Hf3TiSe8 (R-3m) / LDA / computed energy of the lowest unoccupied state relative to the highest occupied state 0.000 eV
LaNb26C27 (Fm-3m) / r2SCAN / unit-cell edge length a 13.55 Å